Calculated properties

When RbVTe3 [C2221] is calculated with vdW-DF-cx, the density of states within about 0.2 eV of the Fermi level is 0.273 states/eV per atom.

We ran r²SCAN+SOC on trigonal tin ditelluride [P$\bar{3}$m1] and found that its density of states within about 0.2 eV of the Fermi level is 0.569 states/eV per atom.

When hexagonal CLu$_{2}$Zn [P6$_{3}$/mmc] (fixed Sc$_{2}$ZnC cell) is calculated with BEEF-vdW, the density of states within about 0.2 eV of the Fermi level is 0.808 states/eV per atom.

When tetragonal AgSnY$_{2}$ [P4/mmm] is calculated with revTPSS, the density of states within about 0.2 eV of the Fermi level is 0.965 states/eV per atom and the mean Fermi velocity is 2.684 10⁵ m/s.

We ran LAK on Mg3ZnCd [Imm2] (at 1.5 GPa) and found that its density of states within about 0.2 eV of the Fermi level is 0.264 states/eV per atom.

We ran DFT-PBEsol on tetragonal HfNbSnTi [P4mm] and found that its density of states within about 0.2 eV of the Fermi level is 0.697 states/eV per atom, its mean Fermi velocity is 3.772 10⁵ m/s, its shear modulus (Hill average) is 53.58 GPa, its Young's modulus (Hill average) is 141.1 GPa, its elastic constant C11 is 173.6 GPa and its elastic constant C12 is 115.0 GPa.

When tetragonal Ag$_{3}$BaSc$_{2}$ [P4/mmm] is calculated with vdW-DF2, the density of states within about 0.2 eV of the Fermi level is 0.946 states/eV per atom.

When monoclinic CuTi$_{2}$ [P2$_{1}$/m] is calculated with OFR2, the density of states within about 0.2 eV of the Fermi level is 1.123 states/eV per atom.

When hexagonal AgCoNb [P6$_{3}$/mmc] is calculated with rVV10, the density of states within about 0.2 eV of the Fermi level is 1.337 states/eV per atom, the spin polarisation near the Fermi level is -41.00 % and the largest spin moment on one atom is 1.162 μB.

We ran r²SCAN+rVV10 on monoclinic NbSe$_{4}$Ti [P2/m] ((001) biaxial strain, ε = +2%) and found that its density of states within about 0.2 eV of the Fermi level is 0.515 states/eV per atom, its energy relative to the unstrained cell is 7.654 meV/atom and its mean in-plane stress, positive in tension is 2.824 GPa.

We ran DFT (LDA) on cubic Al$_{2}$MoNi [Fm$\bar{3}$m] and found that its density of states within about 0.2 eV of the Fermi level is 0.856 states/eV per atom and its mean Fermi velocity is 4.013 10⁵ m/s.

When trigonal S$_{6}$SnTaZr [P3m1] is calculated with rVV10, the density of states within about 0.2 eV of the Fermi level is 0.306 states/eV per atom, the shear modulus (Hill average) is 24.64 GPa, the Young's modulus (Hill average) is 61.55 GPa, the elastic constant C11 is 132.1 GPa, the elastic constant C12 is 33.16 GPa and the elastic constant C13 is 13.28 GPa.

We ran DFT (LDA) on trigonal CaEr$_{2}$S$_{3}$ [P$\bar{3}$m1] and found that its density of states within about 0.2 eV of the Fermi level is 0.976 states/eV per atom, its spin polarisation near the Fermi level is -76.93 % and its largest spin moment on one atom is 2.599 μB.

We ran hybrid DFT (HSE06) on orthorhombic Ca$_{2}$Co$_{2}$Mg [Immm] and found that its density of states within about 0.2 eV of the Fermi level is 0.478 states/eV per atom, its spin polarisation near the Fermi level is -18.76 % and its largest spin moment on one atom is 1.977 μB.

When orthorhombic copper germanium telluride [Imm2] (under uniaxial strain of -2.25% in the [001] direction) is calculated with optB86b-vdW, the density of states within about 0.2 eV of the Fermi level is 0.187 states/eV per atom.

When orthorhombic AuBr$_{2}$Cl$_{2}$K$_{2}$ [Cmmm] (-1.5% biaxial strain parallel to (001), zero out-of-plane strain) is calculated with hybrid DFT (HSE06), the density of states within about 0.2 eV of the Fermi level is 0.399 states/eV per atom, the energy relative to the unstrained cell is 1.375 meV/atom and the mean in-plane stress, positive in tension is -0.528 GPa.

When cubic wolfram [Pm$\bar{3}$n] is calculated with DFT-PBEsol (remark: doubtful), the density of states within about 0.2 eV of the Fermi level is 0.307 states/eV per atom.

We ran optB86b-vdW on cubic AgCaCuIn [F$\bar{4}$3m] and found that its density of states within about 0.2 eV of the Fermi level is 0.453 states/eV per atom and its mean Fermi velocity is 7.722 10⁵ m/s.

We ran PBEsol+SOC on hexagonal CaCo$_{3}$GeSn [P$\bar{6}$m2] (fixed CaRh$_{3}$SnGe cell) and found that its density of states within about 0.2 eV of the Fermi level is 1.228 states/eV per atom, its largest spin moment on one atom is 0.171 μB and its largest orbital moment on one atom, in size is 0.021 μB.

When WV3C4 [Pmm2] is calculated with DFT (LDA), the density of states within about 0.2 eV of the Fermi level is 0.899 states/eV per atom.

We ran DFT-PBEsol on tetragonal NiTi$_{2}$ [I4/mmm] and found that its density of states within about 0.2 eV of the Fermi level is 0.762 states/eV per atom and its mean Fermi velocity is 3.392 10⁵ m/s.

We ran hybrid DFT (HSE06) on tetragonal ordered Mg$_{0.75}$Zn$_{0.25}$Au [P4/mmm] and found that its density of states within about 0.2 eV of the Fermi level is 0.234 states/eV per atom.

We ran hybrid DFT (HSE06) on tetragonal AlBaCa$_{2}$ [P4/mmm] and found that its density of states within about 0.2 eV of the Fermi level is 0.931 states/eV per atom, its mean Fermi velocity is 3.466 10⁵ m/s, its shear modulus (Hill average) is 12.57 GPa, its Young's modulus (Hill average) is 30.50 GPa, its elastic constant C11 is 36.13 GPa and its elastic constant C12 is 1.55 GPa.

When Pd2CuIn [P4/mmm] is calculated with revTPSS, the density of states within about 0.2 eV of the Fermi level is 0.239 states/eV per atom and the mean Fermi velocity is 6.513 10⁵ m/s.

When orthorhombic Co$_{3}$NiV$_{2}$ [Cmmm] (2.5 GPa) is calculated with DFT-PBEsol, the density of states within about 0.2 eV of the Fermi level is 1.155 states/eV per atom.

We ran DFT (r2SCAN) on orthorhombic dicalcium cuprate [Immm] (under uniaxial strain of +1.5% in the [001] direction, other dimensions fixed) and found that its density of states within about 0.2 eV of the Fermi level is 0.119 states/eV per atom, its energy relative to the unstrained cell is 2.272 meV/atom and its uniaxial stress, positive in tension is 3.850 GPa.

We ran r²SCAN+D4 on rhombohedral copper gallium ditelluride [R$\bar{3}$m] and found that its density of states within about 0.2 eV of the Fermi level is 0.563 states/eV per atom and its mean Fermi velocity is 6.970 10⁵ m/s.

When tetragonal AuPdZr$_{2}$ [P4/mmm] is calculated with DFT (LDA), the density of states within about 0.2 eV of the Fermi level is 0.960 states/eV per atom and the mean Fermi velocity is 5.294 10⁵ m/s.

We ran DFT-PBEsol on tetragonal GaSb$_{3}$Zr$_{2}$ [P$\bar{4}$m2] (shear strain of +1.2% between the [100] and [001] directions) and found that its density of states within about 0.2 eV of the Fermi level is 0.362 states/eV per atom, its energy relative to the unstrained cell is 0.634 meV/atom and its shear stress is 0.771 GPa.

We ran MS-PBEl on Zr3V3SiAs2 [P-62m] and found that its density of states within about 0.2 eV of the Fermi level is 0.432 states/eV per atom, its spin polarisation near the Fermi level is 9.98 % and its largest spin moment on one atom is 1.485 μB.

We ran PBEsol+SOC on tetragonal GaPdRuTi [I$\bar{4}$m2] (fixed ZrRuPdGa cell) and found that its density of states within about 0.2 eV of the Fermi level is 0.368 states/eV per atom and its mean Fermi velocity is 5.040 10⁵ m/s.

We ran r²SCAN+SOC on tetragonal AlPPt$_{5}$ [P4/mmm] and found that its density of states within about 0.2 eV of the Fermi level is 0.145 states/eV per atom.